Simulation summary

cubic Ni3Al (Pm-3m, cubic), V_Ni–F complex, F adjacent to 1 Al and 2 Ni
functional: PBEsol on rescaled r2SCAN geometries
remark: not checked against measurements; run without spin, though r2SCAN would give the crystal moments
binding energy Eb between the vacancy and the F interstitial (zero-point vibrations omitted, positive if binding is favourable): 2.55 eV
Eb(F–vacancy) for interstitial F (positive = bound, incl. r²SCAN ZPE): 2.59 eV

tetragonal Ti2N (P42/mnm, tetragonal), V_N–F complex, F coordinated by 6 Ti
functional: PBEsol on rescaled r2SCAN geometries
remark: not checked against measurements
binding energy Eb between the vacancy and the F interstitial (zero-point vibrations omitted, positive if binding is favourable): 0.95 eV
Eb(F–vacancy) for interstitial F (positive = bound, incl. r²SCAN ZPE): 0.94 eV

orthorhombic TiSi2 (Fddd, orthorhombic), V_Si–F complex, F adjacent to 2 Ti and 1 Si
functional: PBEsol on rescaled r2SCAN geometries
remark: not checked against measurements
binding energy Eb between the vacancy and the F interstitial (zero-point vibrations omitted, positive if binding is favourable): 3.13 eV
Eb(F–vacancy) for interstitial F (positive = bound, incl. r²SCAN ZPE): 3.13 eV

cubic Mo3Si (Pm-3n, cubic), V_Mo–F complex, F adjacent to 3 Mo and 3 Si
functional: PBEsol on rescaled r2SCAN geometries
remark: not checked against measurements
binding energy Eb between the vacancy and the F interstitial (zero-point vibrations omitted, positive if binding is favourable): 3.40 eV
Eb(F–vacancy) for interstitial F (positive = bound, incl. r²SCAN ZPE): 3.42 eV

cubic TiN (Fm-3m, cubic), V_N–F complex, F adjacent to 6 Ti and 12 N
functional: RPBE on rescaled r2SCAN geometries
remark: not checked against measurements
binding energy Eb between the vacancy and the F interstitial (zero-point vibrations omitted, positive if binding is favourable): 5.43 eV
Eb(F–vacancy) for interstitial F (positive = bound, incl. r²SCAN ZPE): 5.49 eV

tetragonal CuAl2 (I4/mcm, tetragonal), V_Al–F complex, F coordinated by 2 Al
functional: RPBE on rescaled r2SCAN geometries
remark: not checked against measurements
binding energy Eb between the vacancy and the F interstitial (zero-point vibrations omitted, positive if binding is favourable): 0.63 eV
Eb(F–vacancy) for interstitial F (positive = bound, incl. r²SCAN ZPE): 0.64 eV

orthorhombic NiSi (Pnma, orthorhombic), V_Ni–F complex, F coordinated by 2 Si
functional: RPBE on rescaled r2SCAN geometries
remark: not checked against measurements
binding energy Eb between the vacancy and the F interstitial (zero-point vibrations omitted, positive if binding is favourable): 1.74 eV
Eb(F–vacancy) for interstitial F (positive = bound, incl. r²SCAN ZPE): 1.75 eV

cubic HfN (Fm-3m, cubic), V_Hf–F complex, F adjacent to 3 Hf and 4 N
functional: PBEsol on rescaled r2SCAN geometries
remark: not checked against measurements
binding energy Eb between the vacancy and the F interstitial (zero-point vibrations omitted, positive if binding is favourable): 1.63 eV
Eb(F–vacancy) for interstitial F (positive = bound, incl. r²SCAN ZPE): 1.65 eV

CoAl (Pm-3m), F trapped at a vacancy of Co, F next to 1 Co and 4 Al
functional: r2SCAN+rVV10 on rescaled r2SCAN geometries
remark: not checked against measurements; run without spin, though r2SCAN would give the crystal moments
binding energy Eb between the vacancy and the F interstitial (zero-point vibrations omitted, positive if binding is favourable): 2.85 eV
Eb(F–vacancy) for interstitial F (positive = bound, incl. r²SCAN ZPE): 2.90 eV

CoSi (P213), F trapped at a vacancy of Co, F next to 1 Si
functional: r2SCAN+rVV10 on rescaled r2SCAN geometries
remark: not checked against measurements
binding energy Eb between the vacancy and the F interstitial (zero-point vibrations omitted, positive if binding is favourable): 2.97 eV
Eb(F–vacancy) for interstitial F (positive = bound, incl. r²SCAN ZPE): 2.99 eV

cubic TaC (Fm-3m, cubic), V_C–F complex, F adjacent to 6 Ta and 12 C
functional: RPBE on rescaled r2SCAN geometries
remark: not checked against measurements
binding energy Eb between the vacancy and the F interstitial (zero-point vibrations omitted, positive if binding is favourable): 4.52 eV
Eb(F–vacancy) for interstitial F (positive = bound, incl. r²SCAN ZPE): 4.55 eV

Pd2Si (P-62m), F trapped at a vacancy of Si, the lowest of the inequivalent Si sites, F next to 1 Si, host Si displaced off the lattice sites
functional: PBEsol on rescaled r2SCAN geometries
remark: not checked against measurements
binding energy Eb between the vacancy and the F interstitial (zero-point vibrations omitted, positive if binding is favourable): 0.87 eV
Eb(F–vacancy) for interstitial F (positive = bound, incl. r²SCAN ZPE): 0.87 eV

hexagonal Ru (P63/mmc, hexagonal), F bound to a monovacancy, F coordinated by 3 Ru
functional: r2SCAN+rVV10 on rescaled r2SCAN geometries
remark: not checked against measurements
binding energy Eb between the vacancy and the F interstitial (zero-point vibrations omitted, positive if binding is favourable): 4.39 eV
Eb(F–vacancy) for interstitial F (positive = bound, incl. r²SCAN ZPE): 4.44 eV

cubic RhAl (Pm-3m, cubic), V_Al–F complex, F adjacent to 8 Rh and 6 Al
functional: r²SCAN
remark: not checked against measurements
binding energy Eb between the vacancy and the F interstitial (zero-point vibrations omitted, positive if binding is favourable): 1.49 eV
ZPE-corrected binding energy of interstitial fluorine to the vacancy (positive for attraction): 1.53 eV

tetragonal TiAl (P4/mmm, tetragonal), V_Al–F complex, F coordinated by 4 Ti
functional: r2SCAN+rVV10 on rescaled r2SCAN geometries
remark: not checked against measurements; run without spin, though r2SCAN would give the crystal moments
binding energy Eb between the vacancy and the F interstitial (zero-point vibrations omitted, positive if binding is favourable): 2.03 eV
Eb(F–vacancy) for interstitial F (positive = bound, incl. r²SCAN ZPE): 2.04 eV

cubic Co (Fm-3m, cubic), F bound to a monovacancy, ferromagnetic, F with 9 Co neighbors
functional: PBEsol on rescaled RPBE geometries
remark: not checked against measurements
binding energy Eb between the vacancy and the F interstitial (zero-point vibrations omitted, positive if binding is favourable): 2.65 eV
F–vacancy binding energy (relative to interstitial F, positive for attraction, including RPBE zero-point energy): 2.70 eV